Calculated properties

1. tetragonal LaRuBN(110) surface (P4/nmm), Ru termination above LaBN: r²SCAN vacuum work function 3.38 eV
2. monoclinic Mg3(TeO3)2Cl2 (C2/m): r²SCAN+rVV10 energy cost of exfoliation per unit area (ΔE_exf) 14.9 meV/Å², E_exfol/atom 35 meV atom⁻¹, monolayer ionization energy 6.85 eV
3. rhombohedral PuS(0001) surface (R-3m), a half-occupied layer of Pu termination above S: r²SCAN vacuum work function 2.44 eV
4. monoclinic Ga2O3, Zn_Ga–N_O pair: r²SCAN binding energy for N_O (q = +4) + Zn_Ga (q = -1) -> (N_O-Zn_Ga) (q = +3) (positive = bound) 1.87 eV, binding energy for N_O (q = +2) + Zn_Ga (q = 0) -> (N_O-Zn_Ga) (q = +2) (positive = bound) 1.26 eV, binding energy for N_O (q = +1) + Zn_Ga (q = -1) -> (N_O-Zn_Ga) (q = 0) (positive = bound) 0.53 eV, binding energy for N_O (q = 0) + Zn_Ga (q = -1) -> (N_O-Zn_Ga) (q = -1) (positive = bound) -0.06 eV, binding energy for N_O (q = -1) + Zn_Ga (q = -1) -> (N_O-Zn_Ga) (q = -2) (positive = bound) -0.72 eV
5. tetragonal Ga4SnSb2Se (I-42m), Se_Sb, in the growth environment that most promotes this defect: r²SCAN+rVV10 with HSE06 band edges formation energy (EF = Eg/2) 0.50 eV
6. orthorhombic Y3O4Br (Cmcm), F_O, 4c site (0, 0.57, 0.25), most favorable growth conditions for this defect: r²SCAN with HSE06 band edges (remark: further charges may be stable) defect formation energy ΔHD,q (q = +1, EF = EV) -4.43 eV, defect formation energy ΔHD,q (q = 0, EF = EV) 0.79 eV, defect formation energy ΔHD,q (q = -1, EF = EV) 6.60 eV, defect formation energy ΔHD,q (q = -2, EF = EV) 12.43 eV, defect formation energy ΔHD,q (q = -3, EF = EV) 18.53 eV
7. monoclinic TiSnO4 (Cm), Fe_Sn, under growth conditions most conducive to the defect, on the 2a site at (0.68, 0, 0.65): r²SCAN with HSE06 band edges (remark: further charges may be stable) formation energy (EF = Eg/2) 0.63 eV
8. tetragonal MgGeN2 (I-42d), Ni_Mg: r²SCAN with HSE06 band edges full width at half maximum of the emission band at room temperature for electron capture at charge +1 0.50 eV